Computed values

Formula  Space group  Case  Theory  Remark  Result
Mg3Sn2O7  Cmc21  -  r²SCAN  -  theoretical E_g of the non-polar reference phase 2.16 eV
Hg3CdSe4  Pmn2_1  p-type transport  r2SCAN + spin-orbit coupling  The undoped crystal's own electrons and holes change the coefficient by 10 μV/K or more up to 10¹⁹ per cm³ at 300 K, up to 10²⁰ at 600 K and up to 10²⁰ at 900 K, and the second set's often at heavier doping and lower temperature too. Those values, of which some even have their sign reversed, hang on the gap, and on giving electrons and holes the same relaxation time. r2SCAN can close a real gap. HSE06 gives these bands a gap of 0.21 eV  thermopower at 300 K for a doping level of 1e+18 cm⁻³ -67 μV K⁻¹; thermopower at 300 K for a doping level of 1e+19 cm⁻³ 109 μV K⁻¹; thermopower at 300 K for a doping level of 1e+20 cm⁻³ 125 μV K⁻¹; thermopower at 300 K for a doping level of 1e+21 cm⁻³ 47 μV K⁻¹
CuBe2GaTe4  I-42m  -  r2SCAN+rVV10 and r2SCAN  -  mean energy of the longitudinal polar phonons 37 meV
Gd2V2O7  P-1  -  HSE  -  optical dielectric constant 4.28; refractive index (RI) 2.07; birefringence 0.098; below-gap reflectance 0.121; electronic contribution to the polarizability 17.8 Å³ per formula unit